{"formula": "gas-phase protolysis Co(acac)2 + (CH3)2NNH2 → Co(CH3N(CH3)NH)(acac) + Hacac", "case": "Hacac: acetylacetone (enol), acac: acetylacetonate", "xc": "ωB97X-D3(BJ)", "first reactant's reacting Co–O bond length [angstrom]": 1.95, "Mayer bond order of the first reactant's reacting cobalt–oxygen bond": 0.97, "Hirshfeld charge of Co in the first reactant [e]": 0.43, "d(H–N) of the reacting bond in the second reactant [angstrom]": 1.01, "H–N Mayer bond order in the second reactant (reacting bond)": 0.99}
{"formula": "O-atom transfer CoCl2(g) + N2O(g) → CoOCl2(g) + N2(g)", "xc": "ωB97X-D3(BJ)", "r(Co–O) for the bond formed in the first product [angstrom]": 1.56, "MBO of the newly formed Co–O bond in product 1": 1.85, "q_Co (Hirshfeld, product 1) [e]": 0.41}